isotropic Eliashberg theory in r²SCAN gives Ti2V3C5 (R-3m) (spin-orbit: if heavy) a superconducting critical temperature T_c from the isotropic Eliashberg equations of 7.5 K.
r²SCAN+rVV10 predicts that CsGaPPrS₂ (C2/m, no. 12) has a V/N of 29.8 Å3/atom.
HSE06 predicts that Ag₂AsHg₂I₃ (P-4m2, no. 115) has a theoretical band gap E_g of 1.08 eV.
HSE06 gives MgAl2SiP4 (Pmn21) a theoretical lowest direct bandgap of 2.69 eV.
HSE06 predicts that Be₃Te₈Zn₅ (P-4, no. 81) has a V/N of 26.3 Å3/atom.
r²SCAN gives CuPtSi (Pnma, no. 62) a heat of formation of -0.39 eV per atom.
r²SCAN predicts that the (011) surface of Ba2PbSbO6 (C2/m) has a WF of 3.57 eV.
r²SCANh gives KNbO₂ (P6₃/mmc, no. 194) a heat of formation of -2.33 eV per atom.
HSE06 gives Au₃Cu₃Se₈Ta₂ (C222, no. 21) a V/N of 26.1 Å3/atom.
PBE0 predicts that ordered Hf₀.₅Ti₀.₅O₂ (I4₁md, no. 109) (remark: without LO-TO splitting) has a highest Γ-point phonon frequency of 823 1/cm.
r²SCAN predicts that the LaO₃Sr₂ (031) surface (Immm, no. 71) has a WF of 3.12 eV.
Boltzmann equation in PET-MAD, on a structure that the potential relaxed and DFT didn't predicts that Cs₄O₇Ti₂Tl₂ (P2₁/c, no. 14) (temperature: 300) has a ratio of coherences' conductivity κ_C to total lattice thermal conductivity at 300 K (Boltzmann equation, machine-learned force field) of 48.64 %, a relative weight of the four-phonon channel in the scattering of phonons that carry heat, from MLIP-based Boltzmann transport at 300 K of 13.0 %, a phonon mean free path at 50% cumulative lattice thermal conductivity at 300 K (BTE, machine-learning potential) of 3.0 nm, a κ_L along a at 300 K (MLIP, BTE) of 0.40 W m⁻¹ K⁻¹, a κ_lat along the b axis at 300 K from the phonon Boltzmann equation with a machine-learned potential of 0.48 W m⁻¹ K⁻¹ and a lattice thermal conductivity along [001] at 300 K obtained by solving the BTE with MLIP force constants of 0.42 W m⁻¹ K⁻¹.
r²SCAN predicts that AlB₄Ti (P6/mmm, no. 191) has a V/N of 8.5 Å3/atom.
r²SCAN gives Cu₂Nd₁₄P₆S₇ (Pmmm, no. 47) a D_calc of 6.15 g cm⁻³, an energy above the convex hull of competing phases of 56 meV per atom and a Fermi-level density of states of 0.41 per eV per atom.
PBEsol predicts that the indium bismuthide (30-31) surface (P-6m2, no. 187) has a surface energy γ of 0.33 J m⁻².
HSE06 gives Ge17Se3 (Pmma) a theoretical band gap E_g of 0.26 eV.
HSE06, on the structure from r²SCAN+U, of the electrons alone, at long wavelengths predicts that MoO₆RhSr₂ (I4/m, no. 87) has a birefringence δ of 0.045 and a refraction index of 2.544.
Boltzmann equation in r²SCAN, with O's mass set to 79 predicts that VO (P63/mmc) (temperature: 300, mass of: O, mass: 79.0) has an average frequency-normalised phonon broadening at 300 K from Boltzmann transport in r2SCAN with a modified mass for one element of 0.48 %, a relative coherence contribution to the lattice thermal conductivity at 300 K (BTE, r2SCAN, one element's mass changed) of 0.44 %, a Γ_4ph/Γ_total of heat-carrying phonons at 300 K (r2SCAN, BTE, mass of one element changed) of 8.1 % and a phonon MFP at 50% κ_L accumulation at 300 K from the r2SCAN BTE with the atomic mass of one element modified of 30.4 nm.
r²SCAN+rVV10 predicts that S₂Sb (C2/m, no. 12) has a κ-weighted median phonon MFP (r2SCAN, BTE, 300 K) of 10.0 nm, a directionally averaged lattice thermal conductivity κ_l at 300 K for a monoisotopic composition (Peierls–Boltzmann equation, r2SCAN) of 1.78 W m⁻¹ K⁻¹, a four-phonon scattering fraction for heat-carrying modes at 300 K from the Boltzmann transport equation with r2SCAN of 23.3 % and a LTC in the direction of easiest heat flow at 300 K from the phonon Boltzmann equation at the r2SCAN level of 3.44 W m⁻¹ K⁻¹.
r²SCAN+U+rVV10 predicts that nickel dioxide (Pnma, no. 62) has a bulk modulus of 177 GPa.
Measurements on Al2O7Si2 (metakaolinite) find a density of 2.6 g/cm³ (298 K). r²SCAN predicts that Al₂O₇Si₂ (C2/m, no. 12) has a D_calc of 3.43 g cm⁻³, an energy above the convex hull of competing phases of 81 meV per atom and an atomization energy per atom of 6.38 eV per atom.
r²SCAN+rVV10 gives the CHf₃ (010) surface (Immm, no. 71) a surface energy γ of 2.09 J m⁻².
r²SCAN gives the Be₇N₆Si (031) surface (Pmm2, no. 25) (remark: may be polar) a surface energy γ of 2.14 J m⁻².
r²SCAN gives AlSi4As (Pmn21) a bulk modulus of 88 GPa.